formula	space group	system	method	result
periclase (MgO)	-	Pd_Mg defect, charge -1, spin 1/2, about D4h symmetry	HSE06 hybrid DFT	total spin population on the Mg atoms 0.00 electrons; total spin population on the O atoms 0.22 electrons; total spin population on the Pd atoms 0.78 electrons
monoclinic ZrO2	No. 14	Mg_Zr-Ta_Zr associate, q = -2, S = 1/2, approximately C1 symmetry	DD-PBE0 on HSE06 geometries	total spin population on the Mg atoms 0.00 electrons; total spin population on the O atoms 0.24 electrons; total spin population on the Ta atoms 0.62 electrons; total spin population on the Zr atoms 0.13 electrons